clean Cu(111), surface Cu atom (bonded to 9 Cu, and to 2 C of the adsorbate; 0.1 Å below the adsorbate-free surface's top heavy atom) beside the adsorbed product of the step C5H5* → C5H4* + H* (earlier: Cp is adsorbed alone), adsorption density 1.14 nm⁻² by RPBE ΔSCF on r2SCAN+rVV10 geometries (remark: its lab check passed, but had no case like this; the product may have lower forms) -> Cu 2p3/2 core-level binding energy (CLBE, Fermi-level reference, aligned to one measured peak) 932.83 eV, binding energy offset of the copper 2p3/2 photoemission peak from the substrate's own peak 0.02 eV
bare Cu2O(111), surface Cu atom (bonded to 2 O; 1.1 Å below the adsorbate-free surface's top heavy atom; one of 2 alike) beside reacted AlMe3 (split into CH3Al (on O), CH3 (on O) and CH3CuO (with CuO from the slab, with no bond to the surface)), coverage 0.81 per nm² by PBEsol ΔSCF on r2SCAN+rVV10 geometries (remark: its lab check passed, but had no case like this; another termination may be more stable; the surface is metastable, as it has a lower form; includes a rearrangement of the slab; its calibration, in a metal, may not carry over; other products may be lower; less sure for a transition metal in a compound) -> Cu 2p3/2 core-level binding energy (CLBE, from the surface's pre-adsorption vacuum level, aligned to one measured peak) 937.54 eV